First-principles data

MACE-MPA-0 (machine-learned potential) run on Ta2CS (Amm2) finished: volume = 14 Å³/atom
DFT (PBE) run on sodium tantalum niobium oxide Na3TaNb2O9 (P-3m1), at a pressure of 10 GPa finished: lattice constant a = 5.533 Å, lattice constant c = 6.777 Å, density = 5.358 g/cm³, mean distance to the nearest neighbour = 2.116 Å, shortest distance from Na to its first shell of neighbours = 2.759 Å, longest distance from Na to its first shell of neighbours = 2.776 Å
HSE03 run on GeSi2O6 (C2), under uniaxial strain of +2.4% in the [100] direction, other dimensions fixed finished: calculated smallest direct gap = 6.489 eV
DFT (PBEsol) run on ordered Hf0.5Ti0.5Si (Pmc21), +2.4% [100] uniaxial strain finished: volume = 16 Å³/atom